Nb4AlGeC2 (space group P-6m2), neutral Nb vacancy (site 2 of 2), 32-atom cell / DFT-PBEsol / density of states within about 0.4 eV of the Fermi level 0.463 states/eV per atom
tetragonal Sr₂Pt₄Zn₃In (space group P4̄m2, No. 115), Ga replacing In (GaIn), 1/4 substitution / DFT-r2SCAN / density of states within about 0.4 eV of the Fermi level 0.339 states/eV per atom
rhombohedral Sc₈P₃Te₃S (space group R3̄m, No. 166), neutral P self-interstitial (Pᵢ), 30 atoms per supercell / DFT-HSE06 / density of states within about 0.4 eV of the Fermi level 0.363 states/eV per atom
tetragonal Sc₂Ti₂Sn₂O (space group I4/mmm, No. 139) / HISS / density of states within about 0.4 eV of the Fermi level 0.656 states/eV per atom
orthorhombic BaMg₅Al₂ (space group Immm, No. 71) / SOGGA / density of states within about 0.4 eV of the Fermi level 0.436 states/eV per atom
MgLa2Ga2 (space group P4/mbm), Zn substituting for Ga, 1 in 12 / r²SCAN+SOC / density of states within about 0.4 eV of the Fermi level 1.004 states/eV per atom
monoclinic HfTa₅C₅ (space group C2/m, No. 12), neutral interstitial N (Nᵢ), 33 atoms per supercell / r²SCAN+SOC / density of states within about 0.4 eV of the Fermi level 0.292 states/eV per atom
V3Mo2Ru (space group P4/mmm), Ni substituting for Ru, 1 in 4 / optB88-vdW / density of states within about 0.4 eV of the Fermi level 0.830 states/eV per atom
Ca2Ni3CuGa4 (space group P-4m2), neutral Cu-on-Ni antisite (5-fold site), 30-atom cell / DFT-r2SCAN / density of states within about 0.4 eV of the Fermi level 0.523 states/eV per atom
orthorhombic Sc₄C₂STe (space group Amm2, No. 38) / DFT-HSE06 / density of states within about 0.4 eV of the Fermi level 0.150 states/eV per atom
orthorhombic IrRh₂Co₂Ni₃ (space group Fmmm, No. 69) / BEEF-vdW / density of states within about 0.4 eV of the Fermi level 1.377 states/eV per atom / spin polarisation near the Fermi level -31.97 % / largest spin moment on one atom 1.735 μB
triclinic Ta₃Nb₂TiC₆ (space group P1, No. 1) / DFT-r2SCAN / density of states within about 0.4 eV of the Fermi level 0.317 states/eV per atom
monoclinic AsP (space group P2₁/m, No. 11), Ge replacing As (GeAs), 1/16 substitution / rVV10 / density of states within about 0.4 eV of the Fermi level 0.144 states/eV per atom
rhombohedral Y₃Pd₂ (space group R3̄, No. 148) / DFT-PBEsol / density of states within about 0.4 eV of the Fermi level 1.003 states/eV per atom
trigonal Y₃Pt₂Au₃ (space group P31m, No. 157), neutral Au self-interstitial (Auᵢ), 24 atoms per supercell / OFR2 / density of states within about 0.4 eV of the Fermi level 0.527 states/eV per atom
rhombohedral GaAlBi₂ (space group R3m, No. 160), neutral interstitial H (Hᵢ), 28 atoms per supercell / WC / density of states within about 0.4 eV of the Fermi level 0.122 states/eV per atom
trigonal Sc₂Ir₃Ga (space group P3̄m1, No. 164), Sn replacing Ga (SnGa), 1/6 substitution / r²SCAN+SOC / density of states within about 0.4 eV of the Fermi level 0.375 states/eV per atom
Heusler Co2MnGa (space group Fm-3m), Al substituting for Mn, 1 in 8 / BEEF-vdW / density of states within about 0.4 eV of the Fermi level 0.783 states/eV per atom / spin polarisation near the Fermi level 38.18 % / net spin moment of the cell 29.41 μB / largest spin moment on one atom 2.847 μB
monoclinic Y₃BiTe₂ (space group C2/m, No. 12) / BEEF-vdW / density of states within about 0.4 eV of the Fermi level 0.528 states/eV per atom
rhombohedral SrCo₆S₈ (space group R3̄, No. 148), neutral Co vacancy defect (VCo), 30 atoms per supercell / DFT (LDA) (remark: doubtful: the average over energy may be far from the value at the Fermi level itself, and can even change the other way) / density of states within about 0.4 eV of the Fermi level 0.690 states/eV per atom
cubic V₆CrGe (space group Pm3̄, No. 200), neutral Cr vacancy defect (Va(Cr)), 32 atoms per supercell / r²SCAN-L / density of states within about 0.4 eV of the Fermi level 1.018 states/eV per atom
PtAg15 (space group P-6m2), neutral C interstitial, 32-atom cell / DFT-HSE06 / density of states within about 0.4 eV of the Fermi level 0.227 states/eV per atom
orthorhombic HfZr₅N₃ (space group Cmmm, No. 65) / DFT-PBEsol / density of states within about 0.4 eV of the Fermi level 0.507 states/eV per atom
tetragonal W₂RuPt (space group I4/mmm, No. 139), neutral antisite Pt on the W sublattice (PtW), 32 atoms per supercell / DFT-HSE06 / density of states within about 0.4 eV of the Fermi level 0.358 states/eV per atom
cubic V₆PtNi (space group Pm3̄, No. 200) / vdW-DF2 / density of states within about 0.4 eV of the Fermi level 1.312 states/eV per atom
trigonal Sc₃AgAl₃Ge₂ (space group P31m, No. 157), neutral antisite Sc on the Al sublattice (ScAl), 27 atoms per supercell / DFT-HSE06 / density of states within about 0.4 eV of the Fermi level 0.400 states/eV per atom
monoclinic CaLa₃Fe₄O₁₂ (space group Pm, No. 6), neutral antisite La on the Fe sublattice (LaFe) (site 2 of 2), 40 atoms per supercell / DFT-r2SCAN / density of states within about 0.4 eV of the Fermi level 0.153 states/eV per atom / spin polarisation near the Fermi level 11.81 % / net spin moment of the cell 30.89 μB / largest spin moment on one atom 3.887 μB
rhombohedral Sc₄PdNi₃ (space group R3̄m, No. 166), Au replacing Pd (AuPd), 1/4 substitution / DFT-PBEsol / density of states within about 0.4 eV of the Fermi level 0.698 states/eV per atom
LaRuAsO (space group P4/nmm) / DFT-r2SCAN / density of states within about 0.4 eV of the Fermi level 0.291 states/eV per atom
orthorhombic TiAuZnGa (space group Pmmm, No. 47), Cu replacing Zn (CuZn), 1/8 substitution / DFT-HSE06 / density of states within about 0.4 eV of the Fermi level 0.472 states/eV per atom
cubic Ru₄Cu₃O₁₂ (space group Im3̄, No. 204) / DFT-r2SCAN / density of states within about 0.4 eV of the Fermi level 0.659 states/eV per atom
trigonal YIrZn (space group P31m, No. 157) / DFT-HSE06 / density of states within about 0.4 eV of the Fermi level 0.383 states/eV per atom